DFT results

Compound, Symmetry, Functional, Remark, Relative energy vs. Ima2 ordering [meV/atom]
InGaSeTe, #57, DFT (PBEsol), -, 0.241
ZrWC, #69, r2SCAN+rVV10, doubtful: it includes the strain energy of another functional's geometry, -13.81